Compound	System	Method	Remark	Result
bare AlN(10-10)	surface Al atom (bonded to 3 N, and to O of the adsorbate; level with the adsorbate-free surface's top heavy atom; Al-N 1.78 to 1.90 Å, Al-adsorbate O 1.87 Å; one of 2 alike) beside reacted dicobalt hexacarbonyl tert-butylacetylene (rearranged), coverage 0.59 per nm²	HSE06 ΔSCF on r2SCAN+rVV10 geometries	its lab check passed, but had no case like this; its calibration, in a metal, may not carry over; other products may be lower	BE(Al 2p3/2) relative to E_vac of the surface prior to adsorption (single-line experimental calibration) 77.72 eV
(0001) face of hexagonal-phase La₂O₃ after hydroxylation, with OH at an areal density of 10.0 nm⁻²	Al atom (in AlClHO; bonded to O and Cl, and to 2 O of the surface) of the adsorbed product of the step O-AlCl2* + H2O → O-AlCl(OH)* + HCl (earlier: AlCl3 monomer binds at O-H and loses Cl as HCl), coverage 0.83 × 10¹⁴ cm⁻²	PBEsol ΔSCF on r2SCAN+rVV10 geometries	its lab check passed, but had no case like this; one of several forms of this termination; the surface is metastable, as it has a lower form; its calibration, in a metal, may not carry over; the product may have lower forms; a little less sure, as it converged slowly	BE(Al 2p3/2) relative to E_vac of the surface prior to adsorption (single-line experimental calibration) 77.29 eV
bare amorphous Al2O3	surface Al atom (bonded to 3 O, and to O of the adsorbate; 0.6 Å below the adsorbate-free surface's top heavy atom) beside reacted MeOH (split into CH3O (on Al) and H (on O)), coverage 0.90 per nm²	r2SCAN ΔSCF on r2SCAN+rVV10 geometries	one small patch, and a learned potential made the glass; its calibration, in a metal, may not carry over; other products may be lower	BE(Al 2p3/2) relative to E_vac of the surface prior to adsorption (single-line experimental calibration) 80.00 eV
trimethylsilylated α-cristobalite SiO₂(101) (2.4 OSiMe3/nm², 2.4 OH/nm²)	Al atom (bonded to H and 2 C, and to O of the surface) of intact adsorbed AlHMe2, coverage 0.61 × 10¹⁴ cm⁻²	HSE06 ΔSCF on r2SCAN+rVV10 geometries	its lab check passed, but had no case like this; one of several forms of this termination; its calibration, in a metal, may not carry over	BE(Al 2p3/2) relative to E_vac of the surface prior to adsorption (single-line experimental calibration) 77.46 eV
(100)-oriented Si₀.₅Ge₀.₅ with a bare surface (tilted dimers, p(2×2) superstructure)	Al atom (in C4H10AlO; bonded to O and C, and to Ge of the surface) of reacted AlMe2(OiPr) (split into C4H10AlO (on Ge and Si) and CH3 (on Si)), coverage 0.82 × 10¹⁴ cm⁻²	PBEsol ΔSCF on r2SCAN+rVV10 geometries	its lab check passed, but had no case like this; one random arrangement of the alloy; its calibration, in a metal, may not carry over; other products may be lower	BE(Al 2p3/2) relative to E_vac of the surface prior to adsorption (single-line experimental calibration) 78.91 eV
bare (111)-oriented aluminum surface	surface Al atom (bonded to 7 Al, and to O of the adsorbate; 0.2 Å above the adsorbate-free surface's top heavy atom; one of 2 alike) beside intact adsorbed CO2, coverage 0.91 × 10¹⁴ cm⁻²	RPBE ΔSCF on r2SCAN+rVV10 geometries	its lab check passed, but had no case like this; at best metastable, as a reacted form is lower	Al 2p3/2 binding energy (referenced to the Fermi level, calibrated to one measured line) 73.07 eV; Al 2p3/2 chemical shift referenced to the substrate's own Al 2p3/2 line 0.43 eV